Within SOGGA, the (10-10) facet of YbZnSn (P63mc, No. 186) (8.0 Å slab) (remark: doubtful: it includes the strain energy of another functional's geometry) is found to have a surface energy of 1.44 J/m2.

Sn(Ga) in a sheet of RhGaSe3 (substitution level 1/4) was studied in EV93, where its work function equals 4.59 eV.

A two-dimensional crystal of ordered W0.5Mo0.5S2 was studied in HSE06, where its theoretical widest gap near the Fermi level equals 2.292 eV and its theoretical gap between filled and empty levels equals 2.292 eV.

The (100) facet of Mg8Bi (I4/mmm, No. 139) (19.4 Å slab) was studied in MS-PBEl (remark: doubtful: it includes the strain energy of another functional's geometry), where its surface energy equals 0.71 J/m2.